Compound & Symmetry & System & Theory & Remark & Result \\
\hline
monoclinic Al$_{2}$As$_{6}$In$_{5}$Sb & Cm, monoclinic & neutral In-on-Al antisite defect (next to 4 As), 28-atom cell & r²SCAN & - & mean radial shift ⟨Δr⟩ of the defect's first neighbours (negative if inward) 0.141 angstrom; maximum host-atom displacement 0.154 angstrom \\
Ba3Au2Ge4 & C2/m & (001) surface, 9.0 Å film & PET-OMat-S (machine-learned potential) & - & γ$_{surf}$ 0.57 J/m2 \\
trigonal BiCo$_{2}$O$_{6}$ & P-31m, trigonal & (11-20) slab, 9.7 Å film & HISS & - & highest spin magnetic moment among all atomic sites 1.233 Bohr magnetons \\
orthorhombic CdS$_{3}$Zn$_{2}$ & Imm2, orthorhombic & (100) slab, 7.7 Å film & GGA-PBEsol & - & γ$_{surf}$ 0.47 J/m2 \\
rhombohedral In$_{2}$Te$_{3}$ (indium sesquitelluride) & R-3c, rhombohedral & (10-11) slab, 12.2 Å film & vdW-DF & - & E$_{vac}$ − E$_{CBM}$ 4.70 eV \\
monoclinic Li$_{3}$Ni$_{2}$O$_{6}$Sb & C2/m, monoclinic & neutral Li-on-Ni antisite defect, 36-atom cell, from the pure elements & r²SCAN & - & formation energy -1.19 eV \\
tetragonal Pt$_{12}$TaY$_{3}$ & P4/mmm, tetragonal & neutral Ta-on-Y antisite defect (site 2 of 2), 32-atom cell, from the pure elements & r2SCAN+SOC & doubtful: it includes the strain energy of another functional's geometry & formation energy 1.25 eV \\
tetragonal MoZr$_{5}$ & P4/mmm, tetragonal & - & PET-MAD-S 1.6 (machine-learned potential) & - & atomic volume 22.1 Å^3/atom \\
Hf2PbC & P63/mmc & Si substituting for C, 1 in 8 & TM & doubtful: it includes the strain energy of another functional's geometry & substitutional energy 2.52 eV \\
orthorhombic AsP$_{3}$Pd$_{2}$Sr & Imm2, orthorhombic & - & r²SCAN & - & Debye temperature from elastic wave velocities 294.8 K \\
trigonal dilithium hexafluorozirconate & - & (10-11) slab, 6.3 Å film & LDA & doubtful: it includes the strain energy of another functional's geometry & γ$_{surf}$ 0.59 J/m2 \\
ScHf3C2S2 & P3m1 & - & r²SCAN & - & atomic volume 15.0 Å^3/atom \\